Calculated properties

Q: What does rev-vdW-DF2 give for SiCl$_{4}$(ad) → SiCl$_{3}$(ad) + Cl(ad) on Ni-terminated δ-Ni$_{2}$Si(100) (axis lengths b < a < c) with Ni precoverage 22.9 nm⁻² (1.05 nm² cell) (remark: the saddle is mainly another motion than the bond's breaking; further bonds break past the saddle)?
A: The breaking Cl-Si bond distance at the TS is 2.08 Å, the imaginary frequency of the transition state (magnitude, rigid slab) is 62 cm⁻¹, the net Bader charge of the adsorbate at the transition state is -0.09 e and the change in forward activation energy on including zero-point energy is -0.02 eV.

Task: estimate the rev-vdW-DF2 result for the reaction SiHCl$_{3}$* → SiHCl$_{2}$* + Cl* on Si-terminated Mo$_{3}$Si(110) precovered with 3.0 CO per nm² (1.35 nm² cell) (remark: DFT didn't follow the whole path).
Answer: breaking Cl-Si bond distance at the TS 2.05 Å, imaginary frequency of the transition state (magnitude, rigid slab) 73 cm⁻¹, net Bader charge of the adsorbate at the transition state -0.05 e and change in forward activation energy on including zero-point energy 0.00 eV